{"compound": "CH3C(CH2)NCCH3(a) → CH3CNC(CH2)CH2(a) + H(a) on the Al-terminated (001) face of θ-CuAl2", "method": "harmonic transition-state theory on r²SCAN+rVV10//rev-vdW-DF2", "remark": "the same calculation in rev-vdW-DF2 missed its lab check on barriers", "200 °C forward rate constant, log10(k/s⁻¹)": -0.2, "300 °C forward rate constant, log10(k/s⁻¹)": 2.2, "400 °C forward rate constant, log10(k/s⁻¹)": 3.8, "log10 of the reverse rate coefficient in s⁻¹ per surface site at 300 °C, for unit coverages of the reacting species": 4.3}
{"compound": "NiSi", "space_group": "Pnma", "system": "randomly placed Si atoms on Ni sites, 12.0 per 100 lattice sites, or 24% of the Ni sites", "method": "r²SCAN on PBEsol geometries", "remark": "many defects may have changed form on relaxing; a cell changed shape, which a film might not allow", "approximate percentage of the projected density of states at E_F on Ni atoms [%]": 70, "approximate percentage of the projected density of states at E_F on Si atoms [%]": 30}
{"compound": "amorphous SiO2 with 4.1 OH per nm²", "system": "reaction O-H* + Ru(tmm)(CO)3 → O-Ru(CO)3(tmm·H)* (Ru(tmm)(CO)3 = tricarbonyl(trimethylenemethane)ruthenium) at a full inhibitor layer of 1,2,4-triazole (bound by triazole + OH* → C2H2N3* + H2O; 3.4 per nm²), less one molecule per cell,, 1.45 nm² cell", "method": "ωB97M-V//r²SCAN+rVV10", "remark": "not checked against measurements; one patch of a glass that a learned potential made; the slab has a lower form", "E_TS − E(separated reactants) [eV]": 0.84, "reaction barrier from the adsorbed state [eV]": 1.54, "shift of the transition-state energy by the inhibitor, inhibited less uninhibited surface, each at its best site [eV]": 0.71, "ΔE, separated reactants → adsorbed products [eV]": -0.50}
{"compound": "wurtzite AlN", "space_group": "P63mc", "system": "interstitial C, net spin 0 μB at charge +2 and 1 μB at charge +1, in a metastable form at charge +2", "method": "hybrid DFT (HSE06)", "remark": "such energies were too low in their lab check", "vertical optical emission energy, conduction band to defect, charge +2 before capture [eV]": 1.99, "vertical photoionisation energy for electron release from charge state +1 [eV]": 4.86, "vertical transition energy for radiative hole capture, initial charge state +1 [eV]": 0.73, "vertical hole photoionization energy of the defect in charge state +2 [eV]": 3.60}
{"compound": "anatase TiO2 with 4 Mg for Ti and 8 Ta for Ti in 12 formula units", "system": "lowest arrangement found, stress-free, space group P-1, the ideal anatase cell's axes a ≤ b", "method": "DFT (PBEsol)", "remark": "the same calculation in PBEsol on the r2SCAN+rVV10 structure missed its lab check", "ε_∞ along a": 4.37, "high-frequency dielectric constant along b": 4.56, "optical dielectric constant along the c axis": 4.16}
{"compound": "a regular Si-O bond near the interface of amorphous SiO2 on amorphous InGaZnO4", "system": "0.1 Å into the amorphous InGaZnO4 from interface 2, total charge 0, reaction: Si-O + H2 → Si-H + H-O", "method": "hybrid DFT (HSE06)", "remark": "one path at one site in one model; an end point may not be fully relaxed; more than one step, with one saddle converged; the path dips below its start; not checked against measurements", "E_TS − E_IS [eV]": 1.86}
{"compound": "S at the [1-10]-tilt Σ11 (113) symmetric grain boundary in fcc Rh", "system": "interstitial occupancy, solute areal density of 1.19×10¹⁴ cm⁻²", "method": "LAK + Landauer transport", "remark": "the same calculation in r2SCAN missed its lab check on pure metals' clean boundaries; may not be converged", "excess specific resistance relative to the clean boundary [fΩ m²]": 0.041, "specific resistance (resistance × area) [fΩ m²]": 0.227, "electron reflection coefficient R (mean) [%]": 35.1, "Landauer conductance per unit cross-sectional area [×10¹⁵ S/m²]": 1.541}
{"compound": "hydroxylated monoclinic ZrO2(-111) facet bearing 4.5 bridging OH groups per square nanometer", "system": "reaction O-H* + Ru(EtCp)(NC4H4) → O-Ru(NC4H4)* + EtCpH (Ru(EtCp)(NC4H4) = (ethylcyclopentadienyl)(pyrrolyl)ruthenium), lateral cell area 1.33 nm², under 10 Pa of gas", "method": "transition-state theory on ωB97M-V//r²SCAN+rVV10", "remark": "r2SCAN+rVV10 missed its lab check on sticking probabilities; a higher saddle may lie on the way; an upper limit; with estimated vibrations", "log10 of the site-normalised net rate (s⁻¹) at 150 °C, parallel reactions not considered": -18.8, "log10 of the site-normalised net rate (s⁻¹) at 250 °C, parallel reactions not considered": -12.0, "log10 of the site-normalised net rate (s⁻¹) at 350 °C, parallel reactions not considered": -8.4, "log10 of the site-normalised net rate (s⁻¹) at 450 °C, parallel reactions not considered": -6.9}
{"compound": "monoclinic CuAl", "space_group": "C2/m, No. 12", "system": "chemical (antisite) disorder, S_LRO = 0.76, versus 1 for the ordered crystal and 0 for random site occupancy, static ions, orientational average", "method": "r²SCAN + Kubo-Greenwood on PBEsol geometries", "remark": "not checked against measurements", "ρ_res [μΩ cm]": 25.7}
{"compound": "Zr-substituted perovskite CaTiO3 (1 Zr on Ti sites per 8 formula units)", "system": "stress-free, space group P1, pseudocubic axes a ≤ b ≤ c, single domain at 0 K and fixed strain", "method": "DFT-LDA", "remark": "the same calculation in r2SCAN+rVV10 missed its lab check; the cell is polar, so this may be a frozen ferroelectric's response; r2SCAN+rVV10 overestimates undoped CaTiO3's permittivity", "minimum principal static relative permittivity": 138, "second-largest principal static dielectric constant": 183, "largest principal static dielectric constant": 229}
{"compound": "N-adsorbed Cu(110) (θ = 5.6 N/nm², initially adsorbate-free surface)", "system": "removal of one surface atom as Cu(g), A = 0.72 nm² per surface cell", "method": "rev-vdW-DF2//r²SCAN+rVV10", "remark": "not checked against measurements; a rebuilt layer, which a real surface needn't reach; an upper bound", "minimum removal energy over the sites sampled, any ligands coming from the surface [eV]": 4.20}
{"compound": "a-In-Ga-O (cation ratio In:Ga = 3:1)", "system": "In atom (bonded to 4 O; to 5 O without the defect; 3.65 Å from the defect) at an O vacancy holding one H (charge +1; as H on metal; the missing O was bonded to 3 In and 1 Ga; nearest metals Ga at 1.7 Å, In at 2.2 Å, In at 2.5 Å, Ga at 3.3 Å and In at 3.4 Å)", "method": "HSE06 on r²SCAN geometries", "remark": "such values missed their lab check, which had only other elements; a learned potential made the glass", "QCC C_Q for In-115 [MHz]": -317}
{"compound": "CH3CH2CH2CH2* dissociation to CH3CH2CH2CH* + H* on the IrAl(110) surface exposing both Al and Ir", "method": "RPBE//rev-vdW-DF2", "transition-state energy relative to the adsorbed reactant [eV]": 0.46}
{"compound": "the gas-phase ion-pair formation e⁻ + ZnMe(Me-amd) → Zn(Me-amd)⁺ + CH3⁻ + e⁻", "system": "Me-amd: N,N'-dimethylacetamidinato", "method": "PBE0-D3(BJ)//ωB97X-D3(BJ)", "remark": "not checked against measurements", "0 K thermochemical threshold energy [eV]": 9.69}
{"compound": "tetragonal magnesium difluoride", "system": "Hf substituting for Mg", "method": "DD-RSH-CAM", "Hf–F nearest-neighbour bond length for charge -1 [Å]": 1.99, "hafnium displacement from the lattice site in the -1 charge state [Å]": 0.35, "Hf–F nearest-neighbour bond length for charge -2 [Å]": 2.16, "hafnium displacement from the lattice site in the -2 charge state [Å]": 0.45}
{"compound": "4H-carborundum", "space_group": "P63mc, No. 186", "system": "vacant C site neighboring As substituting for Si, 4H polytype, charge +2, spin 1/2, on the hexagonal site of C and the hexagonal site of Si, about C3v symmetry, nucleus: C with 4 Si at 1.88 to 1.89 Å, 4.78 Å from the atom with the most spin, mean of 3 alike", "method": "PBEsol on HSE06 geometries", "¹³C isotropic hyperfine parameter a_iso [MHz]": 6.02, "dipolar ¹³C hyperfine coupling constant T (A∥ = a_iso + 2T) [MHz]": 1.27, "spin density integrated over the atom's Voronoi cell [electrons]": 0.012}
{"compound": "an extra Mg atom in hydrogenated amorphous silicon nitride (SiN:H) with 20% H", "system": "charge +2, mean over cells' lowest sites", "method": "DFT (r2SCAN)", "remark": "the glass is a bond-switching model; the guest binds to a flaw of the glass in some cells", "Bader charge on the Mg atom [e]": 1.73, "total spin moment of the cell [μ_B]": 0}
{"compound": "Si(001)-(2×1) with all other surface sites capped by H", "system": "reaction SiCl3* + H* → SiCl2* + HCl(g) (elimination from an adsorbed fragment; the group's Cl leaves with the other site's H) at neighbouring atoms of two dimers in one row (Si-SiCl3 and Si-H), lateral cell area of 2.36 nm²", "method": "HSE06-D3(BJ)//r²SCAN+rVV10", "remark": "not checked against measurements; the path's product lies well above the lowest", "reaction energy to the separated products [eV]": 3.46, "reaction energy, final state = products on the surface before desorption [eV]": 3.18, "E_des of the gaseous product [eV]": 0.28}
{"compound": "gas-phase reaction SiCl3(CH2CH2CH3) + Si(OH)(CH3)(OSiH3)2 → Si(CH3)(OSiH3)2(OSiCl2(CH2CH2CH3)) + HCl", "system": "second reactant: a molecular model of a silanol beside a methyl; surface modeled: a low-k organosilicate", "method": "transition-state theory with Eckart tunneling on ωB97M-V//ωB97X-D3(BJ)", "remark": "not checked against measurements; part of the path wasn't followed, so the barrier may be higher", "log₁₀ of the second-order rate constant (cm³ molecule⁻¹ s⁻¹) in the infinite-pressure limit at 100 °C": -24.4, "log₁₀ of the second-order rate constant (cm³ molecule⁻¹ s⁻¹) in the infinite-pressure limit at 200 °C": -23.0, "log₁₀ of the second-order rate constant (cm³ molecule⁻¹ s⁻¹) in the infinite-pressure limit at 300 °C": -22.0, "log₁₀ of the second-order rate constant (cm³ molecule⁻¹ s⁻¹) in the infinite-pressure limit at 400 °C": -21.4}
{"compound": "rutile-type TiO2 with 1 Al and 1 P substituted on the Ti sublattice per 8-formula-unit cell", "system": "lowest-energy configuration in the search, zero-stress geometry, symmetry P1, a ≤ b along the parent rutile axes", "method": "DFT (PBEsol)", "remark": "not checked against measurements; undoped rutile TiO2 comes out much too soft; includes local shifts around the defects", "average Ti polar off-centering along a [Å]": 0.039, "average polar displacement of Ti along b [Å]": 0.045, "mean Ti polar displacement ⟨u_c⟩ [Å]": 0.009}
{"compound": "single N-for-O substitution in an amorphous oxide with cation composition In:Ga:Zn = 3:1:1", "system": "E_F = E_CBM, chemical potentials from ½N2 and ½O2, O site with bonds of 1.86 Å to Ga, 2.06 Å to Zn, and 2.34 and 2.48 Å to In before substitution", "method": "DFT (r2SCAN)", "remark": "a learned potential made the glass; not checked against measurements, and a related check on crystals missed; a single hole may be bound too weakly; one site in one model", "formation energy of the defect in the 0 charge state [eV]": 4.57}
{"compound": "amorphous InGaZnO4 (cooled at 270 K/ps)", "system": "O atom (neighbours Ga at 1.83 Å (which has 4 O), Zn at 2.07 Å (4 O), In at 2.19 Å (5 O), In at 2.40 Å (6 O)), defect-free, quenched sample 2, rearranged to a lower form, 1 eV broadening, energy scale calibrated to ZnO's measured peak", "method": "LAK with a full core hole on r²SCAN geometries", "remark": "such values missed their lab check; a learned potential made the glass", "leading-edge position of the O K-edge XAS at σ_abs = 0.25 Mb [eV]": 531.98, "center of gravity of the O K-edge absorption from 528 to 548 eV [eV]": 538.45, "oxygen K-edge absorption peak energy (1st of 2 peaks) [eV]": 533.8, "absorption peak position E_peak at the O K edge (peak 2 of 2) [eV]": 537.9}
{"compound": "amorphous Ga2O3", "system": "O atom (bonded to 3 Ga; 3.55 Å from the defect) at interstitial H (charge -1; as H on metal; nearest metals Ga at 1.6 Å, Ga at 2.3 Å, Ga at 2.6 Å, Ga at 2.7 Å and Ga at 3.1 Å)", "method": "LAK on r²SCAN geometries", "remark": "such values missed their lab check; a learned potential made the glass; usually not the lowest form at this charge; includes a lasting rearrangement of the glass", "C_Q(¹⁷O) [MHz]": 6.13}
{"compound": "tungsten silicide", "system": "step running along the [1-11] direction on the (110) facet, C11b structure, unreconstructed, one layer high, from the vicinal (3 2 -1) surface with terraces 9.8 Å wide, second lowest-energy edge termination in PBEsol at midway chemical potentials, whose least coordinated atom is Si with 5 neighbours, with 1 more Si atom per period than the crystal and its terraces would have, for the Si atom with 7 neighbours within 3.13 Å", "method": "DFT (PBEsol)", "outward displacement from the bulk position normal to the vicinal surface [Å]": -0.03, "mean bond strain with respect to the bulk crystal [%]": -0.1}
{"compound": "gaseous carbon tetrafluoride (CF4)", "system": "F atom (bonded to C; one of 4 alike), in the isolated-molecule limit", "method": "r²SCAN ΔSCF on r²SCAN+rVV10 geometries", "vacuum-referenced F 1s core-level binding energy calibrated against one experimental peak [eV]": 695.39, "F 1s binding energy shift relative to F bonded to H in gas-phase HF [eV]": 1.08, "F 1s initial-state shift vs. H-bound F in HF(g) [eV]": 1.99, "final-state component ΔE_final of the F 1s shift from F bonded to H in HF gas [eV]": -0.91}
{"compound": "reaction Ti(CH3)CpCl2* → TiCpCl2* + CH3* on Al-terminated Al3Ti(110)", "method": "r²SCAN+rVV10//rev-vdW-DF2", "remark": "this method puts whole depositions too far uphill; may include the slab's own magnetism", "ΔE_rxn (species adsorbed separately) [eV]": -0.82}
{"compound": "wurtzite-structured ZnO(10-10) with no adsorbates", "system": "reaction Hf(NMe2)4 → Hf(NMe2)3* + NMe2* (dissociative adsorption), lateral cell area of 1.34 nm²", "method": "HSE06-D3(BJ)//r²SCAN+rVV10", "remark": "not checked against measurements", "E_ads of the unreacted molecule (negative = bound) [eV]": -3.86, "reaction energy with the separated reactants as the zero of energy, to the product [eV]": -3.82}
{"compound": "sulfur at the coincidence-lattice interface between Mo(110) and the Si-terminated (111) face of cubic 3C-SiC", "system": "one solute per 0.84 nm² of interface, lattice-matched at 6:5 surface cells with a 19.5° twist, mismatch strain of 2.3% and 0.2% taken up by SiC", "method": "RPBE", "remark": "the same calculation in r2SCAN missed its lab check; an idealized interface, with no sites tried inside the SiC; includes a transfer of charge that parted faces wouldn't have", "Δ(2γ_int) per solute atom in the Rice-Wang model, solute on the SiC fracture surface (negative = embrittling) [eV]": -2.02}
{"compound": "Si-terminated TaSi2(10-12) with one Ta atom 1.2 Å below the surface replaced by Cu", "method": "r²SCAN+rVV10 on rescaled rev-vdW-DF2 geometries", "remark": "the same calculation in rev-vdW-DF2 missed its lab check on pure metals", "ΔE_sub (Cu from Cu(s), Ta to Ta(s)) [eV]": 1.91, "E_segr from a like site at 4.2 Å depth to this site (negative if exothermic) [eV]": -1.75}
{"compound": "amorphous Ga-Zn oxide (Ga:Zn = 1:1)", "system": "Ga atom (bonded to 4 O; 3.16 Å from the defect) at an O vacancy holding one H (charge -1; as H on metal; the missing O was bonded to 2 Ga and 2 Zn; nearest metals Ga at 1.5 Å, Ga at 1.6 Å, Zn at 1.9 Å, Zn at 2.4 Å and Zn at 2.9 Å)", "method": "LAK on r²SCAN geometries", "remark": "such values missed their lab check; a learned potential made the glass; metals trap two of the electrons, and in HSE06 such forms are almost never as stable as charge +1", "gallium-71 quadrupolar coupling C_Q [MHz]": 21.7}
{"compound": "B-doped wurtzite AlN (16.7% of cations replaced), dopants in full columns along [0001]", "system": "Al40B8N48 cell relaxed to zero stress, spatially uniform P reversal passing through the layered hexagonal configuration", "method": "DFT-LDA", "spontaneous polarisation along c, taken as half the switched charge [μC cm⁻²]": 142.0}
{"compound": "a-In-Zn-O (cation ratio In:Zn = 1:1)", "system": "In atom (with a share of the trapped electrons; neighbours O at 2.11, 2.16, 2.16, 2.25 and 2.27 Å; nearest metal In at 2.82 Å; 3.74 Å from the defect) at an O vacancy holding one H (charge -1; as H on metal; the missing O was bonded to 1 In and 3 Zn; nearest metals Zn at 1.8 Å, Zn at 2.1 Å, In at 2.2 Å, Zn at 2.4 Å and Zn at 3.3 Å)", "method": "DFT (r2SCAN)", "remark": "a learned potential made the glass; it may ionize in a larger cell; metals trap two of the electrons, and in HSE06 such forms are almost never as stable as charge +1", "s-electron gain inside the atomic sphere vs. the same atom with no defect": 0.06}